* MgSeTeZn [Cc, #9]: PET-OMat-S (machine-learned potential) bulk modulus B 43 GPa
* Na2Pt [Fm-3m, #225]: GGA-PBEsol formation energy from the elements 0.22 eV per atom